DFT results

AlB2-type NbB2 in P6/mmm, dilute Yb solute by r²SCAN => E_sol(Yb_Nb) -2.06 eV, heat of solution of ytterbium on the niobium sublattice at the solubility limit -0.37 eV, volume change per Yb atom substituting for Nb 3.5 Å3